{"compound": "amorphous InGaZnO4", "system": "O atom (bonded to 2 In, 1 Ga and 1 Zn; 3.26 Å from the defect) at an O vacancy (charge +2; the missing O was bonded to 1 In, 1 Ga and 1 Zn; nearest metals Zn at 2.3 Å, In at 2.6 Å, Ga at 2.7 Å, Zn at 3.2 Å and In at 3.4 Å)", "method": "r²SCAN", "remark": "not checked against measurements; a learned potential made the glass; without the cell's charged background, about 0.2 eV higher per unit of positive charge; with the core hole its sign may differ", "initial-state O 1s binding-energy shift (relative to its element's mean in the defect-free film) [eV]": 0.15, "initial-state O 1s binding-energy shift (relative to the same atom without the defect) [eV]": -0.04}
{"compound": "amorphous indium gallium zinc oxide with an atomic ratio of In:Ga:Zn = 5:1:3", "system": "O atom (bonded to 2 In, 1 Ga and 1 Zn; 2.79 Å from the defect) at interstitial H (charge +1; as a hydroxyl; nearest metals Zn at 2.6 Å, In at 2.8 Å, Zn at 2.8 Å, In at 2.9 Å and Ga at 3.0 Å)", "method": "r²SCAN", "remark": "not checked against measurements; a learned potential made the glass; includes a lasting rearrangement of the glass; without the cell's charged background, about 0.2 eV higher per unit of positive charge; with the core hole its sign may differ", "initial-state O 1s binding-energy shift (relative to its element's mean in the defect-free film) [eV]": 0.06, "initial-state O 1s binding-energy shift (relative to the same atom without the defect) [eV]": -0.02}
{"compound": "amorphous indium gallium zinc oxide with an atomic ratio of In:Ga:Zn = 2:1:1", "system": "O atom (bonded to 2 In and 1 Ga; 3.07 Å from the defect) at interstitial H (charge +1; as a hydroxyl; nearest metals Zn at 2.3 Å, Ga at 2.4 Å, Zn at 2.9 Å, Zn at 3.0 Å and In at 3.0 Å)", "method": "r²SCAN", "remark": "not checked against measurements; a learned potential made the glass; the structure isn't a minimum in HSE06; without the cell's charged background, about 0.2 eV higher per unit of positive charge; with the core hole its sign may differ", "initial-state O 1s binding-energy shift (relative to its element's mean in the defect-free film) [eV]": 0.14, "initial-state O 1s binding-energy shift (relative to the same atom without the defect) [eV]": -0.01}
{"compound": "amorphous In-Zn oxide (In:Zn = 1:2)", "system": "O atom (neighbours Zn at 1.93 Å (which has 4 O), Zn at 2.00 Å (4 O), Zn at 2.17 Å (4 O), In at 2.23 Å (4 O); 2.59 Å from the defect) at interstitial H (charge -1; as H on metal; nearest metals Zn at 1.6 Å, In at 1.9 Å, Zn at 2.7 Å, Zn at 2.8 Å and Zn at 2.8 Å)", "method": "r²SCAN", "remark": "not checked against measurements; a learned potential made the glass; the structure isn't a minimum in HSE06; usually not the lowest form at this charge; without the cell's charged background, about 0.2 eV higher per unit of positive charge; with the core hole its sign may differ", "initial-state O 1s binding-energy shift (relative to its element's mean in the defect-free film) [eV]": 0.37, "initial-state O 1s binding-energy shift (relative to the same atom without the defect) [eV]": 0.44}
{"compound": "amorphous indium gallium zinc oxide with an atomic ratio of In:Ga:Zn = 1:1:2", "system": "O atom (bonded to 1 In and 2 Zn; 3.50 Å from the defect) at interstitial H (charge -1; as H on metal; nearest metals Zn at 1.7 Å, In at 2.0 Å, Zn at 2.5 Å, Ga at 3.1 Å and Zn at 3.1 Å)", "method": "r²SCAN", "remark": "not checked against measurements; a learned potential made the glass; usually not the lowest form at this charge; without the cell's charged background, about 0.2 eV higher per unit of positive charge; with the core hole its sign may differ", "initial-state O 1s binding-energy shift (relative to its element's mean in the defect-free film) [eV]": -0.24, "initial-state O 1s binding-energy shift (relative to the same atom without the defect) [eV]": -0.03}
{"compound": "a-Ga-Zn-O (cation ratio Ga:Zn = 1:2)", "system": "O atom (bonded to 1 Ga and 2 Zn; 2.92 Å from the defect) at an O vacancy (charge 0; the missing O was bonded to 2 Ga and 1 Zn; nearest metals Ga at 1.5 Å, Ga at 1.6 Å, Zn at 2.0 Å, Zn at 2.7 Å and Zn at 3.6 Å)", "method": "r²SCAN", "remark": "not checked against measurements; a learned potential made the glass; with the core hole its sign may differ", "initial-state O 1s binding-energy shift (relative to its element's mean in the defect-free film) [eV]": -0.28, "initial-state O 1s binding-energy shift (relative to the same atom without the defect) [eV]": -0.16}
{"compound": "amorphous Ga-Zn oxide (Ga:Zn = 2:1)", "system": "O atom (bonded to 1 Ga and 2 Zn; 3.50 Å from the defect) at interstitial H (charge -1; as H on metal; nearest metals Ga at 1.6 Å, Zn at 1.8 Å, Ga at 2.9 Å, Ga at 3.2 Å and Zn at 3.2 Å)", "method": "r²SCAN", "remark": "not checked against measurements; a learned potential made the glass; usually not the lowest form at this charge; includes a lasting rearrangement of the glass; without the cell's charged background, about 0.2 eV higher per unit of positive charge; with the core hole its sign may differ", "initial-state O 1s binding-energy shift (relative to its element's mean in the defect-free film) [eV]": -0.76, "initial-state O 1s binding-energy shift (relative to the same atom without the defect) [eV]": 0.06}
{"compound": "amorphous indium gallium zinc oxide with an atomic ratio of In:Ga:Zn = 3:2:1", "system": "O atom (bonded to 3 In and 1 Ga; 3.90 Å from the defect) at an O vacancy holding two H (charge +2; as one H on metal and a hydroxyl; the missing O was bonded to 2 In, 1 Ga and 1 Zn; nearest metals Ga at 1.9 Å, Zn at 2.4 Å, In at 2.7 Å, In at 3.0 Å and In at 3.7 Å)", "method": "r²SCAN", "remark": "not checked against measurements; a learned potential made the glass; without the cell's charged background, about 0.2 eV higher per unit of positive charge; with the core hole its sign may differ", "initial-state O 1s binding-energy shift (relative to its element's mean in the defect-free film) [eV]": -0.34, "initial-state O 1s binding-energy shift (relative to the same atom without the defect) [eV]": 0.26}